| crystal | case | method | remark | result |
|---|---|---|---|---|
| hexagonal TlInS2(0001)/hexagonal MoSe2(0001) | - | r2SCAN+rVV10 with HSE06 band edges | - | valence band offset Ev(TlInS2) − Ev(MoSe2) 0.97 eV; conduction band offset Ec(TlInS2) − Ec(MoSe2) 0.36 eV |
| 4H-SiC channel with an a-In0.7Ca0.3O1.35 dielectric | - | r2SCAN | a learned potential made the glass | ρ (insulator) 5.489 g cm⁻³; optical permittivity of the dielectric 4.006 |
| Ir(111) on SrO(110) (rock salt structure) | - | r2SCAN+rVV10 | this method failed a lab check: a work of adhesion's change between two substrates | interfacial cleavage energy 1.44 J/m^2; effective work of adhesion min(W_sep, 2γ_metal) 1.44 J/m^2; contact angle 120 deg |
| ZnTiO3(0001) with a CuPd(110) overlayer | - | r2SCAN+rVV10 with HSE06 band edges | - | n-type barrier height 2.07 eV |
| interstitial Cl at the Ti3SiC2(0001)/4H-SiC(0001) interface | 3.05×10¹⁴ per cm² | r2SCAN | the cell has a built-in field; a lone dopant may differ; an idealized interface; this method failed its lab check on Si and Ge | n-type SBH 0.73 eV; hole Schottky barrier height 1.87 eV |
| Re3B/Si(110) interface | - | r2SCAN with HSE06 band edges | this method failed its lab check | n-type barrier height 0.56 eV; p-type barrier height 0.56 eV |
| rhombohedral Bi3Se4(0001) on tetragonal AgGaTe2(101) | - | r2SCAN+rVV10 with HSE06 band edges | this method failed a lab check: a barrier's change between two metals on one substrate | n-type barrier height 0.66 eV; p-type barrier height 0.39 eV |
| PbWO4(101) with a Sb(0001) overlayer | - | r2SCAN+rVV10 | this method failed a lab check: a work of adhesion's change between two substrates | interfacial cleavage energy 0.23 J/m^2; effective work of adhesion min(W_sep, 2γ_metal) 0.23 J/m^2; contact angle 103 deg |
| cubic NbRh3(100) on orthorhombic PdS2(001) | - | r2SCAN+rVV10 with HSE06 band edges | this method failed a lab check: a barrier's change between two metals on one substrate | n-type barrier height 0.50 eV; p-type barrier height 0.41 eV |
| orthorhombic FeP2(101)/orthorhombic BaTiO3(100) | - | r2SCAN+rVV10 with HSE06 band edges | - | valence band offset Ev(FeP2) − Ev(BaTiO3) 2.01 eV; conduction band offset Ec(FeP2) − Ec(BaTiO3) 0.11 eV |
| Y3Si5/Si(111) interface, with Pt segregated at the interface | - | r2SCAN | - | interfacial energy -0.50 J/m^2 |
| rhombohedral Ge4As2Te7(0001)/cubic Mg3NF3(100) | - | r2SCAN+rVV10 | - | work of separation (WoS) 0.35 J/m^2; minimum interfacial distance 3.33 Å; interface dipole 0.25 eV |
| Mg2La/AlN(10-10) interface | - | r2SCAN | - | interfacial energy 1.44 J/m^2 |
| I4/mmm Pt2Si(112) on P6/mmm HfB2(0001) | - | r2SCAN+rVV10 | - | work of separation (WoS) 4.68 J/m^2; minimum interfacial distance 2.65 Å; contact potential difference 0.48 eV |
| ZrSi2/Si(001) interface, with Mo segregated at the interface | - | r2SCAN | - | interfacial energy 0.95 J/m^2 |
| cubic ScPtSb(110)/tetragonal Cu2ZnGeS4(110) | - | r2SCAN+rVV10 | - | work of separation (WoS) 1.29 J/m^2; minimum interfacial distance 2.47 Å; interface dipole -0.68 eV |